DFT results

Compound  Symmetry  Theory  Result
BaAu2Al  Pnma  DFT (r2SCAN)  reflectance (450 nm) 50 %; reflectance (550 nm) 58 %; reflectance (633 nm) 57 %; reflectance (650 nm) 59 %
MnInZrF7  Cmcm  r2SCAN+U  nearest neighbours (Zr–F) 2.03 Å; nearest neighbours (Mn–F) 2.12 Å; nearest neighbours (In–F) 2.90 Å
Ag5PS4Cl2  Amm2  r2SCAN shifted to the HSE06 gap  onset of direct absorption at 1 per μm 3.01 eV; calculated onset above band gap 0.43 eV; onset of direct absorption at 10 per μm 3.76 eV; direct absorption at 589 nm 0.00 per μm; efficiency of an ideal solar cell 0.5 μm thick by direct absorption 3.9 %
PrHoS3  Cmcm  DFT (r2SCAN)  energy of formation -2.41 eV per atom